First-principles data

| crystal | symmetry | case | theory | remark | result |
|---|---|---|---|---|---|
| β-Ga2O3 | C2/m, No. 12 | chlorine on the oxygen site adjacent to lithium on the gallium site, charge +1, spin 1, on the Ga site with 4 O at a mean 1.84 Å and the O site with 3 Ga at a mean 1.91 Å, about Cs symmetry, nucleus: Li with 3 O at 1.78 to 1.84 Å and 1 Cl at 2.24 Å, part of the defect, 1.84 Å from the atom with the most spin | PBEsol on HSE06 geometries | - | isotropic ⁷Li hyperfine coupling a -3.04 MHz; axial ⁷Li hyperfine coupling b (A∥ = a + 2b) 1.49 MHz; quadrupole coupling eQVzz/h of ⁷Li -0.31 MHz; net spin on the atom (in its Voronoi cell) -0.008 electrons |
| MgO | - | lithium on the magnesium site adjacent to a vacant oxygen site, charge 0, spin 1/2, about C4v symmetry, nucleus: Li with 5 O at 1.98 to 2.16 Å, part of the defect, 4.46 Å from the atom with the most spin | hybrid DFT (HSE06) | - | isotropic ⁷Li hyperfine coupling a 6.47 MHz; axial ⁷Li hyperfine coupling b (A∥ = a + 2b) 1.80 MHz; quadrupole coupling eQVzz/h of ⁷Li -0.05 MHz; net spin on the atom (in its Voronoi cell) 0.080 electrons; net s spin on the atom (in its PAW sphere) 0.001 electrons; net p spin on the atom (in its PAW sphere) 0.002 electrons |
| Si | - | zinc on a lattice site adjacent to an interstitial lithium atom, charge 0, spin 1/2, about C1 symmetry, nucleus: Li with 1 Zn at 2.38 Å and 9 Si at 2.49 to 2.84 Å, part of the defect, 2.68 Å from the atom with the most spin | hybrid DFT (HSE06) | probably depends on the cell's size | isotropic ⁷Li hyperfine coupling a -2.45 MHz; axial ⁷Li hyperfine coupling b (A∥ = a + 2b) -0.49 MHz; quadrupole coupling eQVzz/h of ⁷Li 0.06 MHz; net spin on the atom (in its Voronoi cell) 0.013 electrons |
| GaN | - | lithium on the gallium site adjacent to manganese on the gallium site, charge -2, spin 2, about Cs symmetry, nucleus: Li with 4 N at 2.02 to 2.16 Å, part of the defect, 3.07 Å from the atom with the most spin | PBEsol on HSE06 geometries | - | isotropic ⁷Li hyperfine coupling a 0.19 MHz; axial ⁷Li hyperfine coupling b (A∥ = a + 2b) 0.98 MHz; quadrupole coupling eQVzz/h of ⁷Li -0.10 MHz; net spin on the atom (in its Voronoi cell) 0.001 electrons |